MoCu2S4 (2L) by r2SCAN+rVV10 (remark: this method failed a lab check: work of separation) -> work of separation 0.270 J/m²